With r2SCAN+rVV10, we obtain for aluminum and tantalum co-doped HfO₂, monoclinic P21/c polymorph, 6.25% and 6.25% of cation sites respectively (-2% biaxial strain relative to the polar phase's (001) plane, lowest-energy orientation for this phase, one Hf₂₈Al₂Ta₂O₆₄ SQS cell) a mean bond length of Ta of 2.026 Å.